Calculated properties

| crystal | space group | method | mean Bader basin volume (Cs) [Å³] | mean Bader basin volume (Cd) [Å³] | mean Bader basin volume (Ir) [Å³] | mean Bader basin volume (Br) [Å³] |
|---|---|---|---|---|---|---|
| CsCdIrBr₆ | P312, no. 149 | r2SCAN+rVV10 | 39.5 | 17.2 | 16.4 | 35.7 |